Task: estimate the HSE result for the (001) surface plane of Ge4SeS3 in P-1 (outermost layer 2 Ge, subsurface 2 S, from the bulk band edges).
Answer: E_vac − E_VBM 5.06 eV